RuFeTiSi (F-43m, no. 216), substitutional Ga impurity at the Si site by HSE -> transition level above valence band (0/-1) 0.00 eV, transition level below conduction band (0/-1) 1.37 eV